Calculated properties

- Ag2HgGeTeSe3 (P1): a fit to the RPA's screening (on r2SCAN's bands) reciprocal screening length 1.18 Å⁻¹
- lacunar spinel AlMo4S8 (F-43m): r2SCAN (remark: the magnetic order is undecided) maximum local moment m_max 0.18 Bohr magnetons, net magnetization 0.05 T, energy of the lowest non-ferromagnetic order relative to the ferromagnetic state 1 meV per magnetic atom
- (110)-oriented Sr2CaAlO4F surface (Fmmm): r2SCAN surface energy γ 1.20 J/m2
- SrMgO2 (Pnma): HSE06 computed smallest direct gap 5.28 eV, computed band gap with SOC 5.28 eV, crystallographic density D_x 4.32 g cm⁻³, ΔE vs. competing phases 101 meV atom⁻¹